Task: estimate the optB88-vdW//rev-vdW-DF2 result for MoHCp(CO)3 adsorbed on Mo(110) precovered with 1.7 (Cp) per nm² (surface cell area 1.75 nm²) (remark: the same calculation in rev-vdW-DF2 missed its lab check on clean surfaces; an adsorbed state may be short-lived; it may split as it lands).
Answer: adsorption energy (negative if bound) -5.43 eV